Relaxed structures from a DFT study of interstitial H in amorphous In-Hf oxide (In:Hf = 5:1)

They can include metastable forms and reference structures, such as a clean host or a free molecule. Learned potentials proposed many of the starting structures, and made any amorphous part.

A periodic cell (HHf10In50O95, charge +1), relaxed in r2SCAN:
156
Lattice="12.5342 0 0 0 12.5342 0 0 0 12.5342" pbc="T T T"
In 2.288 11.305 0.115
O 9.078 0.253 0.174
In 11.54 9.263 0.218
O 12.386 11.232 0.177
O 11.749 4.955 0.259
O 10.409 7.41 0.321
In 8.089 7.736 0.309
O 3.466 9.309 0.416
Hf 5.283 10.001 0.43
In 1.585 5.03 0.606
In 8.235 10.986 0.554
In 5.465 0.705 0.798
O 0.762 8.345 0.775
O 1.352 0.554 1.071
O 8.273 5.781 1.069
O 4.108 11.692 1.164
O 4.182 2.296 1.327
O 5.92 8.158 1.369
O 10.306 3.053 1.506
In 8.824 1.569 1.845
O 8.516 9.295 1.751
In 4.224 6.961 1.867
O 7.107 0.258 1.952
O 0.976 3.345 2.007
O 3.291 4.993 2.027
In 11.149 5.946 1.981
In 5.228 3.918 2.127
O 10.859 0.429 2.243
Hf 12.476 11.827 2.178
O 0.812 6.191 2.34
O 11.608 9.953 2.405
In 2.407 1.742 2.49
O 1.645 10.523 2.501
O 7.365 3.385 2.623
In 11.829 2.273 2.668
Hf 0.898 8.514 2.755
O 5.675 10.455 2.761
O 5.79 5.824 2.92
Hf 8.05 5.312 2.968
O 2.936 8.109 3.044
O 11.426 7.586 3.229
In 3.59 11.015 3.175
O 9.993 4.935 3.444
In 6.705 8.706 3.357
In 9.887 9.11 3.378
O 0.673 0.662 3.574
In 1.825 4.836 3.597
O 3.549 0.5 3.805
O 8.275 7.335 3.772
O 8.472 1.103 3.942
In 6.962 12.008 3.883
O 2.442 2.981 4.323
O 8.192 10.261 4.263
O 5.112 3.442 4.375
O 11.468 2.27 4.751
In 7.177 2.773 4.827
O 0.974 8.41 4.897
O 5.992 1.014 4.999
O 7.328 5.011 4.987
O 5.449 7.851 4.955
In 5.185 5.52 5.055
O 3.042 5.918 5.14
O 0.265 5.052 5.242
In 3.113 8.154 5.181
O 3.652 10.293 5.152
Hf 3.97 1.91 5.251
In 11.896 7.079 5.253
O 10.988 11.825 5.256
O 10.498 8.996 5.377
Hf 0.083 0.522 5.517
In 9.738 0.946 5.527
In 10.731 4.098 5.452
H 5.157 10.962 5.471
O 6.095 10.992 5.794
O 10.192 6.08 5.935
In 8.192 6.653 5.904
O 0.915 11.239 5.854
O 9.004 2.913 5.955
O 1.862 1.086 6.322
In 8.935 10.167 6.254
In 12.079 9.846 6.518
In 1.935 4.601 6.553
In 2.82 11.576 6.582
In 5.752 9.061 6.736
O 4.259 0.597 6.897
O 3.579 3.275 6.878
O 7.756 8.433 6.886
O 8.447 12.241 6.855
In 6.345 0.351 7.114
O 6.685 2.541 7.175
O 5.343 5.526 7.164
O 3.77 8.438 7.226
O 11.361 0.992 7.262
O 11.92 7.697 7.278
O 10.659 4.045 7.704
O 8.345 5.773 7.931
O 10.308 10.289 7.88
In 8.522 3.487 8.032
O 1.076 3.44 8.138
O 2.023 5.979 8.139
In 10.529 6.147 8.073
In 2.453 1.815 8.17
O 0.839 9.805 8.198
In 5.298 3.67 8.299
In 4.005 6.602 8.363
O 5.711 10.182 8.489
In 9.906 12.411 8.499
In 11.724 2.51 8.725
O 2.983 11.579 8.7
In 0.798 7.796 8.819
O 9.521 1.884 9.223
In 7.644 7.337 9.207
O 6.321 0.145 9.252
In 3.762 9.658 9.292
O 4.038 2.22 9.445
O 12.16 6.038 9.371
O 0.864 1.013 9.469
O 5.521 7.558 9.489
O 8.2 9.362 9.482
In 0.932 11.395 9.547
O 7.139 3.535 9.723
O 9.831 7.417 9.707
O 2.733 7.91 9.76
Hf 10.202 9.492 9.826
In 1.311 4.749 9.864
O 4.301 4.904 9.868
O 11.347 11.472 9.889
In 4.412 0.206 10.124
Hf 6.852 10.71 10.149
O 8.577 11.937 10.137
In 7.71 1.444 10.548
O 12.224 3.467 10.548
O 11.891 8.493 10.647
O 4.772 10.602 10.88
O 9.858 4.948 10.991
O 1.848 10.181 10.96
In 5.193 6.32 11.217
Hf 11.287 6.404 11.199
O 7.316 6.554 11.188
O 2.837 0.452 11.418
In 4.326 3.228 11.395
O 5.705 1.625 11.489
O 0.998 6.223 11.461
In 1.148 1.699 11.56
O 2.237 3.576 11.609
In 7.756 4.553 11.655
In 10.774 12.232 11.747
In 2.148 8.125 11.777
O 9.867 10.118 11.793
O 7.043 9.356 11.885
O 11.654 1.531 12.013
O 8.64 2.714 12.04
Hf 10.676 3.329 12.034
O 6.476 11.671 12.181
O 3.569 6.631 12.423
O 5.682 4.507 12.459

A periodic cell (HHf10In50O95, charge +1), relaxed in HSE06:
156
Lattice="12.5342 0 0 0 12.5342 0 0 0 12.5342" pbc="T T T"
In 2.322 11.319 0.081
In 11.563 9.243 0.221
O 12.395 11.211 0.182
O 9.152 0.147 0.283
O 11.742 4.93 0.274
O 10.433 7.392 0.341
In 8.053 7.706 0.337
O 3.453 9.361 0.414
Hf 5.287 10.014 0.451
In 8.28 10.894 0.483
In 1.541 4.984 0.62
In 5.469 0.718 0.772
O 0.785 8.335 0.782
O 1.383 0.516 1.075
O 8.243 5.77 1.078
O 4.116 11.711 1.164
O 4.187 2.305 1.319
O 5.918 8.187 1.415
O 10.293 2.999 1.51
O 8.541 9.263 1.738
In 8.87 1.492 1.879
In 4.232 6.954 1.865
O 7.051 0.404 1.99
O 0.97 3.312 1.997
O 3.273 4.997 1.989
In 11.159 5.96 1.988
In 5.223 3.916 2.129
Hf 12.51 11.814 2.178
O 10.907 0.428 2.287
O 0.795 6.153 2.349
O 11.611 9.945 2.393
In 2.416 1.737 2.474
O 1.648 10.508 2.562
In 11.837 2.266 2.684
O 7.345 3.427 2.667
Hf 0.911 8.516 2.766
O 5.68 10.486 2.773
O 5.759 5.819 2.922
Hf 8.039 5.33 2.986
O 2.936 8.073 3.042
O 11.439 7.592 3.245
In 3.593 11.047 3.174
O 9.994 4.951 3.427
In 6.701 8.737 3.384
In 9.896 9.111 3.375
O 0.689 0.65 3.589
In 1.849 4.842 3.599
O 3.558 0.514 3.797
O 8.266 7.36 3.778
In 6.958 12.034 3.859
O 8.489 1.087 3.96
O 8.191 10.284 4.24
O 2.461 2.983 4.276
O 5.115 3.455 4.389
O 11.468 2.287 4.758
In 7.174 2.784 4.801
O 0.995 8.393 4.9
O 6.006 1.026 4.999
O 7.322 5.054 5.003
O 5.444 7.872 4.957
In 5.185 5.528 5.06
O 3.043 5.918 5.139
O 3.64 10.31 5.142
Hf 3.965 1.927 5.241
In 3.13 8.165 5.172
O 0.278 5.058 5.251
In 11.917 7.079 5.256
O 10.973 11.849 5.275
In 10.723 4.113 5.437
O 10.502 9.025 5.374
Hf 0.071 0.52 5.519
H 5.16 10.966 5.471
In 9.733 0.966 5.553
O 6.086 10.994 5.811
O 8.989 2.937 5.932
O 10.203 6.092 5.926
In 8.214 6.685 5.902
O 0.893 11.247 5.927
In 8.936 10.197 6.229
O 1.859 1.091 6.312
In 12.06 9.845 6.545
In 1.928 4.638 6.572
In 2.824 11.6 6.561
In 5.755 9.066 6.748
O 7.76 8.469 6.846
O 4.257 0.606 6.877
O 3.542 3.283 6.865
O 8.445 12.251 6.86
In 6.341 0.372 7.087
O 6.672 2.557 7.176
O 5.297 5.511 7.16
O 3.779 8.43 7.216
O 11.346 1.005 7.271
O 11.93 7.68 7.279
O 10.637 4.059 7.687
O 8.353 5.807 7.924
O 10.287 10.3 7.878
In 8.503 3.51 8.002
In 2.422 1.838 8.149
O 1.055 3.457 8.14
In 10.537 6.149 8.067
O 2.029 5.979 8.174
O 0.759 9.783 8.248
In 5.271 3.671 8.28
In 4.006 6.613 8.366
O 5.706 10.131 8.525
In 9.886 12.41 8.511
In 11.696 2.529 8.702
O 2.978 11.552 8.673
In 0.794 7.784 8.84
O 6.298 0.129 9.213
O 9.485 1.89 9.161
In 7.662 7.337 9.236
In 3.758 9.671 9.314
O 0.87 1.001 9.45
O 4.015 2.218 9.415
O 12.155 6.032 9.384
O 5.549 7.502 9.48
O 8.214 9.368 9.501
In 0.926 11.395 9.534
O 7.14 3.545 9.705
O 9.841 7.404 9.703
O 2.735 7.931 9.765
Hf 10.226 9.47 9.812
In 1.286 4.738 9.876
O 4.308 4.882 9.865
O 11.333 11.481 9.889
In 4.395 0.212 10.081
Hf 6.847 10.715 10.154
O 8.545 11.985 10.167
In 7.674 1.48 10.469
O 12.193 3.449 10.53
O 11.897 8.466 10.662
O 1.851 10.196 10.946
O 4.781 10.636 10.886
O 9.852 4.939 11.032
In 5.216 6.279 11.195
Hf 11.285 6.387 11.218
O 7.329 6.531 11.2
O 2.835 0.461 11.391
O 5.679 1.601 11.446
In 4.316 3.216 11.375
In 1.148 1.687 11.525
O 1.016 6.198 11.481
O 2.224 3.557 11.594
In 7.763 4.526 11.663
In 2.173 8.124 11.791
O 9.898 10.086 11.767
In 10.8 12.217 11.758
O 7.034 9.332 11.886
O 11.674 1.515 12.007
O 8.648 2.667 11.989
Hf 10.667 3.302 12.044
O 6.502 11.646 12.233
O 5.689 4.471 12.437
O 3.648 6.699 12.408

A periodic cell (HHf10In50O95, charge -1), relaxed in r2SCAN:
156
Lattice="12.5342 0 0 0 12.5342 0 0 0 12.5342" pbc="T T T"
In 2.353 11.382 0.027
In 8.169 7.856 0.125
O 11.769 4.955 0.231
In 11.457 9.295 0.231
O 10.403 7.381 0.33
O 3.415 9.375 0.307
O 12.091 11.304 0.28
Hf 5.309 9.934 0.417
O 9.109 0.284 0.526
In 1.503 4.982 0.595
In 5.417 0.651 0.819
O 0.706 8.363 0.803
O 1.313 0.494 1.046
O 8.198 5.902 0.989
O 4.066 11.664 1.209
O 4.128 2.289 1.291
O 10.406 3.018 1.421
O 5.82 8.133 1.372
In 8.166 11.313 1.454
In 8.57 1.948 1.715
O 8.479 9.257 1.716
In 4.091 6.963 1.814
In 11.103 5.96 1.95
O 0.948 3.289 2.032
O 3.216 4.986 1.97
In 5.149 3.937 2.103
O 6.913 0.494 2.222
Hf 12.455 11.783 2.229
O 7.231 3.543 2.306
O 0.745 6.167 2.369
In 2.396 1.647 2.514
O 11.557 9.905 2.482
O 10.864 0.376 2.63
O 1.556 10.499 2.635
In 11.781 2.271 2.752
Hf 0.785 8.519 2.773
O 5.628 10.377 2.775
Hf 8.037 5.335 2.885
O 5.672 5.879 2.904
O 2.867 8.146 3.021
In 3.532 10.918 3.179
O 9.949 4.877 3.331
O 11.352 7.57 3.292
In 6.527 8.442 3.343
In 9.752 9.079 3.402
O 0.78 0.612 3.623
In 1.783 4.753 3.567
O 8.597 11.242 3.635
O 8.301 7.252 3.707
O 3.694 0.426 3.808
O 8.748 1.876 3.801
In 6.554 11.875 4.007
O 2.56 2.943 4.256
O 5.184 3.413 4.368
In 9.723 0.281 4.559
H 7.465 9.354 4.611
O 11.59 2.226 4.828
O 7.291 5.055 4.897
O 0.912 8.419 4.916
In 7.257 2.835 4.978
In 5.147 5.492 5.042
O 5.251 7.749 4.977
O 6.089 1.047 5.07
O 2.982 5.864 5.103
O 0.277 4.942 5.221
In 11.948 6.92 5.204
In 3.039 8.1 5.167
O 3.691 10.216 5.169
O 11.321 11.659 5.169
Hf 4.038 1.877 5.258
O 10.089 9.087 5.427
In 10.678 3.955 5.51
Hf 0.144 0.557 5.642
O 10.194 6.005 5.872
In 8.214 6.644 5.881
O 6.533 10.983 5.989
O 8.946 3.088 6.13
O 2.033 1.08 6.22
In 8.549 10.181 6.398
In 1.947 4.571 6.541
In 11.836 9.887 6.48
O 0.911 11.276 6.496
In 5.6 9.202 6.592
In 2.961 11.549 6.587
O 8.644 12.425 6.626
O 3.604 3.26 6.852
O 4.356 0.566 6.961
O 7.528 8.287 6.987
In 6.494 0.366 7.131
O 11.898 7.652 7.141
O 6.649 2.55 7.243
O 5.317 5.503 7.155
O 3.696 8.47 7.231
O 11.595 0.99 7.351
O 10.776 4.073 7.737
O 10.125 10.405 7.791
O 8.363 5.801 7.939
In 10.536 6.141 8.04
In 2.507 1.802 8.136
In 8.547 3.562 8.09
O 2.012 6.021 8.063
O 1.162 3.442 8.163
In 9.937 0 8.346
In 5.28 3.692 8.329
In 3.989 6.618 8.313
O 5.833 10.135 8.545
O 12.523 9.671 8.557
In 11.78 2.535 8.749
In 0.776 7.754 8.726
O 2.991 11.403 8.718
In 7.614 7.487 9.12
O 9.552 1.964 9.222
O 6.383 0.136 9.251
O 12.203 6.026 9.339
O 4.081 2.22 9.448
O 8.324 9.477 9.434
In 3.987 9.569 9.373
In 0.861 11.388 9.39
O 0.998 0.996 9.458
O 5.406 7.596 9.502
O 9.908 7.447 9.636
O 2.632 8.021 9.725
Hf 10.447 9.491 9.709
O 7.121 3.579 9.755
O 4.153 4.925 9.829
O 11.282 11.603 9.831
In 1.42 4.761 9.87
In 4.42 0.176 10.036
Hf 7.01 10.725 10.274
O 8.616 12.132 10.278
In 7.672 1.538 10.485
O 12.3 3.475 10.561
O 11.965 8.394 10.793
O 4.845 10.76 10.921
O 9.867 4.93 10.971
O 1.645 10.3 10.997
O 7.313 6.565 11.053
In 5.162 6.307 11.19
Hf 11.333 6.404 11.172
O 1.019 6.201 11.45
O 2.962 0.597 11.467
O 5.739 1.544 11.516
In 1.099 1.647 11.542
In 4.28 3.109 11.46
O 2.217 3.538 11.635
O 9.851 9.998 11.614
In 7.764 4.622 11.665
In 2.023 8.195 11.738
O 6.781 9.148 11.673
In 10.472 12.183 11.677
O 11.558 1.454 11.844
Hf 10.708 3.304 11.981
O 8.608 2.737 12.065
O 5.624 4.506 12.379
O 3.525 6.704 12.36
O 6.634 11.508 12.514

A periodic cell (HHf10In50O95, charge -1), relaxed in HSE06:
156
Lattice="12.5342 0 0 0 12.5342 0 0 0 12.5342" pbc="T T T"
In 2.381 11.382 0.039
In 8.18 7.87 0.127
O 11.762 4.947 0.239
In 11.482 9.299 0.214
O 10.415 7.385 0.335
O 3.412 9.401 0.299
O 12.029 11.313 0.307
Hf 5.307 9.935 0.43
O 9.117 0.286 0.553
In 1.474 4.942 0.604
In 5.417 0.658 0.809
O 0.707 8.345 0.798
O 1.324 0.472 1.048
O 8.166 5.931 0.975
O 4.084 11.669 1.215
O 4.13 2.278 1.308
O 10.408 2.986 1.424
O 5.808 8.161 1.423
In 8.16 11.322 1.462
In 8.562 1.954 1.724
O 8.512 9.275 1.712
In 4.104 6.945 1.806
O 3.202 4.982 1.939
O 0.945 3.268 2.036
In 11.116 5.971 1.955
In 5.144 3.921 2.095
O 6.904 0.507 2.209
Hf 12.46 11.773 2.231
O 7.229 3.551 2.28
O 0.738 6.133 2.373
In 2.393 1.641 2.514
O 11.584 9.892 2.503
O 1.574 10.492 2.624
O 10.876 0.37 2.657
In 11.781 2.26 2.757
Hf 0.803 8.514 2.772
O 5.617 10.402 2.806
Hf 8.015 5.349 2.867
O 5.649 5.846 2.892
O 2.877 8.112 3.007
In 3.531 10.938 3.194
O 9.928 4.904 3.29
O 11.369 7.563 3.309
In 6.529 8.476 3.365
In 9.771 9.056 3.394
O 0.773 0.61 3.627
In 1.801 4.749 3.568
O 8.569 11.265 3.63
O 8.292 7.262 3.706
O 3.679 0.43 3.81
O 8.727 1.876 3.811
In 6.55 11.893 4.005
O 2.573 2.939 4.236
O 5.194 3.406 4.38
In 9.7 0.278 4.539
H 7.491 9.372 4.605
O 11.6 2.263 4.825
O 7.286 5.07 4.885
O 0.955 8.371 4.894
In 7.249 2.837 4.992
In 5.151 5.485 5.032
O 5.264 7.748 4.969
O 6.086 1.045 5.075
O 2.997 5.853 5.104
In 3.067 8.096 5.148
O 0.308 4.951 5.24
In 11.987 6.918 5.214
O 3.665 10.216 5.171
O 11.27 11.704 5.225
Hf 4.031 1.871 5.26
O 10.093 9.134 5.413
In 10.685 3.965 5.529
Hf 0.132 0.569 5.641
O 10.22 6.017 5.865
In 8.233 6.637 5.867
O 6.535 10.97 5.981
O 8.93 3.149 6.124
O 2.02 1.075 6.241
In 8.549 10.194 6.391
O 0.897 11.264 6.418
In 11.81 9.916 6.502
In 1.96 4.592 6.562
In 5.622 9.189 6.592
In 2.934 11.539 6.595
O 8.622 12.422 6.652
O 4.345 0.537 6.942
O 3.585 3.249 6.852
O 7.548 8.282 6.969
In 6.478 0.35 7.13
O 5.295 5.475 7.141
O 11.915 7.668 7.141
O 6.647 2.535 7.244
O 3.731 8.442 7.216
O 11.597 1.008 7.366
O 10.772 4.088 7.74
O 10.106 10.406 7.801
O 8.377 5.81 7.925
In 10.545 6.155 8.033
In 2.484 1.809 8.138
In 8.545 3.566 8.088
O 2.027 6.019 8.101
O 1.156 3.452 8.173
In 9.938 0.006 8.341
In 5.277 3.673 8.309
In 4.003 6.605 8.306
O 5.846 10.123 8.539
O 12.531 9.694 8.555
In 11.766 2.548 8.746
In 0.769 7.773 8.745
O 2.973 11.366 8.72
In 7.63 7.483 9.109
O 6.368 0.127 9.247
O 9.542 1.961 9.199
O 12.203 6.043 9.343
In 4.015 9.555 9.349
O 4.072 2.201 9.43
In 0.855 11.382 9.446
O 1.006 0.981 9.463
O 5.414 7.58 9.482
O 8.317 9.465 9.458
O 9.911 7.445 9.62
O 7.135 3.57 9.743
O 2.618 8.065 9.729
Hf 10.437 9.494 9.715
O 4.212 4.904 9.822
O 11.261 11.609 9.835
In 1.38 4.759 9.878
In 4.413 0.166 10.032
Hf 7.005 10.724 10.287
O 8.596 12.147 10.297
In 7.659 1.546 10.472
O 12.275 3.479 10.55
O 11.956 8.385 10.783
O 4.851 10.75 10.908
O 9.867 4.936 10.996
O 7.325 6.565 11.036
O 1.57 10.311 11.067
In 5.191 6.298 11.169
Hf 11.33 6.403 11.182
In 4.287 3.129 11.418
O 2.953 0.571 11.452
O 5.723 1.545 11.506
In 1.107 1.629 11.534
O 1.036 6.183 11.465
O 2.214 3.52 11.617
O 9.863 9.991 11.613
In 7.769 4.627 11.661
O 6.782 9.144 11.696
In 10.454 12.189 11.682
O 11.571 1.453 11.831
In 2.048 8.193 11.752
Hf 10.701 3.294 11.989
O 8.605 2.74 12.051
O 3.592 6.753 12.34
O 5.629 4.495 12.358
O 6.632 11.5 12.524

A periodic cell (Hf10In50O95), relaxed in r2SCAN:
155
Lattice="12.5342 0 0 0 12.5342 0 0 0 12.5342" pbc="T T T"
In 8.254 7.889 0.059
In 2.379 11.362 0.078
In 11.489 9.314 0.219
O 11.79 4.963 0.257
O 10.447 7.398 0.323
O 3.433 9.357 0.257
Hf 5.328 9.924 0.316
O 12.073 11.323 0.307
O 9.117 0.281 0.549
In 1.521 4.981 0.592
In 5.409 0.656 0.805
O 0.724 8.37 0.812
O 8.207 5.974 1.011
O 1.346 0.494 1.06
O 5.769 8.084 1.196
O 4.135 11.603 1.236
O 4.156 2.297 1.324
In 8.157 11.283 1.418
O 10.414 3.038 1.468
In 8.587 1.949 1.739
O 8.465 9.229 1.703
In 4.018 6.98 1.758
O 0.976 3.296 2.037
O 3.236 4.992 1.98
In 11.131 5.991 1.954
In 5.181 3.964 2.1
O 6.916 0.474 2.206
Hf 12.472 11.8 2.244
O 7.279 3.592 2.342
O 0.775 6.194 2.389
In 2.427 1.649 2.533
O 11.589 9.923 2.512
O 1.587 10.52 2.612
O 10.869 0.38 2.65
In 11.806 2.275 2.77
Hf 0.788 8.547 2.778
O 5.705 10.272 2.815
Hf 8.04 5.39 2.893
O 5.676 5.959 2.899
O 2.91 8.214 3.02
In 6.42 8.301 3.188
In 3.573 10.868 3.193
O 9.935 4.976 3.341
O 11.346 7.599 3.304
In 9.761 9.13 3.418
O 0.79 0.639 3.628
In 1.794 4.749 3.571
O 8.591 11.134 3.612
O 3.72 0.399 3.821
O 8.721 1.804 3.829
O 8.201 7.428 3.809
In 6.569 11.878 3.977
O 2.59 2.946 4.27
O 5.216 3.414 4.365
In 9.706 0.199 4.536
O 11.632 2.268 4.843
O 7.297 5.086 4.884
O 5.306 7.788 4.944
O 0.934 8.42 4.91
In 7.273 2.84 4.989
In 5.161 5.501 5.043
O 6.117 1.023 5.087
O 3.011 5.876 5.098
O 0.305 4.965 5.238
In 11.96 6.931 5.204
In 3.054 8.098 5.165
O 3.735 10.212 5.198
O 11.327 11.683 5.186
Hf 4.064 1.868 5.264
O 10.05 9.13 5.461
In 10.72 3.973 5.554
Hf 0.158 0.582 5.65
O 6.683 10.819 5.822
O 10.206 6.026 5.886
In 8.211 6.63 5.922
O 8.956 3.146 6.125
O 2.059 1.086 6.239
O 0.936 11.277 6.417
In 1.981 4.577 6.546
In 11.87 9.9 6.469
In 5.587 9.214 6.56
In 8.583 10.156 6.612
In 2.967 11.558 6.594
O 8.619 12.403 6.723
O 3.633 3.258 6.857
O 4.397 0.538 6.954
O 7.511 8.284 6.971
In 6.521 0.353 7.136
O 11.911 7.689 7.135
O 6.676 2.55 7.243
O 5.345 5.515 7.151
O 3.713 8.436 7.22
O 11.629 1.01 7.373
O 10.787 4.096 7.76
O 10.249 10.46 7.818
O 8.376 5.82 7.966
In 10.543 6.172 8.05
In 8.571 3.571 8.103
O 2.05 6.008 8.088
In 2.512 1.818 8.151
O 1.169 3.452 8.163
In 5.315 3.693 8.325
In 4.027 6.612 8.34
In 9.979 0.035 8.383
O 5.845 10.212 8.46
O 0.054 9.696 8.561
In 0.814 7.766 8.698
O 2.996 11.409 8.728
In 11.794 2.556 8.776
In 7.633 7.522 9.128
O 6.402 0.16 9.264
O 9.588 1.991 9.251
O 12.213 6.06 9.326
In 4.025 9.57 9.328
O 8.362 9.551 9.296
O 4.094 2.227 9.448
In 0.89 11.407 9.442
O 1.025 1.016 9.497
O 5.422 7.653 9.516
O 9.908 7.483 9.653
O 2.652 8.045 9.712
Hf 10.514 9.511 9.71
O 7.152 3.584 9.767
O 4.258 4.936 9.849
In 1.404 4.767 9.871
O 11.315 11.622 9.876
In 4.434 0.188 10.038
Hf 7.053 10.763 10.226
O 8.646 12.163 10.29
In 7.69 1.562 10.507
O 12.296 3.511 10.578
O 12.004 8.401 10.791
O 4.883 10.743 10.876
O 9.88 4.948 11.006
O 7.337 6.579 11.045
O 1.611 10.315 11.055
In 5.197 6.357 11.227
Hf 11.358 6.405 11.177
In 4.322 3.166 11.436
O 1.011 6.199 11.448
O 3.006 0.563 11.504
O 5.754 1.58 11.523
In 1.145 1.641 11.58
O 2.244 3.542 11.624
O 6.873 9.185 11.599
O 9.856 9.981 11.6
In 7.786 4.641 11.68
In 2.002 8.206 11.708
In 10.488 12.213 11.7
O 11.596 1.478 11.89
Hf 10.726 3.317 12.017
O 8.624 2.753 12.1
O 3.478 6.664 12.317
O 5.655 4.537 12.416
O 6.637 11.526 12.48

A periodic cell (HHf10In50O95, charge +1), relaxed in r2SCAN:
156
Lattice="12.5342 0 0 0 12.5342 0 0 0 12.5342" pbc="T T T"
O 9.084 0.236 0.232
In 8.099 7.727 0.244
In 11.542 9.28 0.184
In 2.279 11.282 0.177
O 12.333 11.261 0.201
O 11.736 4.959 0.261
O 10.431 7.419 0.276
O 3.49 9.261 0.379
Hf 5.284 9.991 0.438
In 1.594 5.042 0.596
In 8.235 10.968 0.575
In 5.462 0.688 0.829
O 0.744 8.345 0.758
O 8.274 5.781 1.042
O 1.319 0.574 1.07
O 4.11 11.665 1.187
O 4.17 2.293 1.32
O 5.921 8.139 1.341
O 10.293 3.045 1.504
O 8.541 9.244 1.699
In 4.22 6.956 1.847
In 8.818 1.554 1.883
O 7.088 0.253 2.002
O 0.983 3.358 2.022
O 3.286 4.983 2.045
In 11.155 5.97 1.973
In 5.227 3.913 2.117
Hf 12.46 11.839 2.201
O 10.857 0.447 2.296
O 0.814 6.202 2.325
O 11.634 9.954 2.425
O 1.675 10.54 2.447
In 2.398 1.743 2.481
O 7.362 3.384 2.622
In 11.82 2.3 2.68
Hf 0.894 8.519 2.742
O 5.662 10.429 2.78
Hf 8.057 5.317 2.948
O 5.796 5.814 2.894
O 2.943 8.12 3.009
O 11.42 7.595 3.241
In 3.603 10.976 3.24
In 6.718 8.684 3.316
O 10 4.943 3.437
In 9.889 9.119 3.371
O 0.69 0.712 3.562
In 1.802 4.829 3.597
O 3.554 0.497 3.767
O 8.268 7.314 3.756
In 6.956 11.982 3.935
O 8.474 1.113 3.975
O 8.223 10.241 4.144
O 2.403 2.957 4.391
O 5.083 3.43 4.363
O 11.507 2.31 4.772
In 7.185 2.786 4.813
O 5.424 7.837 4.911
O 1.006 8.338 4.85
O 5.991 1.053 5.008
O 7.325 5.021 4.977
In 5.202 5.521 5.033
O 3.054 5.864 5.13
In 3.118 8.088 5.147
Hf 3.973 1.876 5.22
O 3.691 10.21 5.22
O 0.271 5.079 5.257
In 11.889 7.133 5.283
O 11.034 11.892 5.265
O 10.378 9.036 5.4
Hf 0.144 0.546 5.511
In 9.793 1.018 5.528
In 10.744 4.149 5.455
O 0.866 11.168 5.581
O 9.009 2.974 5.949
O 10.185 6.131 5.943
In 8.169 6.694 5.891
O 6.563 11.057 5.943
H 4.762 12.045 5.918
In 8.706 10.223 6.258
O 1.92 0.883 6.461
In 1.974 4.542 6.535
In 11.912 9.999 6.474
O 4.352 0.094 6.583
In 5.625 9.289 6.558
In 2.577 11.243 6.713
O 3.589 3.084 6.908
O 7.604 8.414 6.899
O 8.603 12.404 6.906
In 6.516 0.358 7.146
O 6.684 2.524 7.186
O 5.274 5.45 7.153
O 3.751 8.446 7.22
O 11.452 1.032 7.279
O 11.871 7.837 7.289
O 10.65 4.097 7.705
O 8.31 5.795 7.922
O 10.219 10.324 7.86
In 8.521 3.523 8.026
O 0.921 9.979 8.033
O 1.069 3.442 8.127
O 2.026 5.969 8.092
In 10.496 6.198 8.076
In 2.355 1.78 8.263
In 5.281 3.632 8.317
In 3.995 6.606 8.328
O 5.725 10.168 8.498
In 9.977 12.456 8.517
In 11.692 2.567 8.745
In 0.784 7.893 8.758
O 3.015 11.592 8.765
In 7.56 7.397 9.135
O 9.547 1.932 9.232
O 6.317 0.162 9.255
O 12.167 6.095 9.324
In 3.851 9.608 9.318
O 4.023 2.156 9.435
O 0.817 1.02 9.549
O 5.426 7.579 9.532
O 8.183 9.387 9.469
In 0.956 11.408 9.613
O 7.125 3.527 9.714
O 9.798 7.432 9.708
O 2.665 7.944 9.723
In 1.305 4.789 9.838
Hf 10.184 9.493 9.796
O 4.27 4.872 9.862
O 11.365 11.45 9.879
In 4.413 0.177 10.18
Hf 6.861 10.733 10.155
O 8.595 11.985 10.152
In 7.703 1.463 10.545
O 12.208 3.535 10.547
O 11.908 8.522 10.577
O 4.784 10.612 10.9
O 9.847 4.957 10.976
O 1.8 10.173 11.022
O 7.287 6.554 11.132
In 5.165 6.29 11.218
Hf 11.289 6.396 11.169
O 2.812 0.422 11.447
In 4.305 3.204 11.404
O 0.978 6.219 11.449
O 5.687 1.61 11.505
In 1.137 1.692 11.619
O 2.223 3.565 11.611
In 7.751 4.565 11.633
In 10.737 12.238 11.723
In 2.127 8.112 11.761
O 9.857 10.116 11.762
O 7.037 9.361 11.866
O 11.619 1.542 11.973
O 8.627 2.72 12.031
Hf 10.659 3.339 12.032
O 6.487 11.676 12.201
O 5.673 4.496 12.449
O 3.522 6.584 12.416
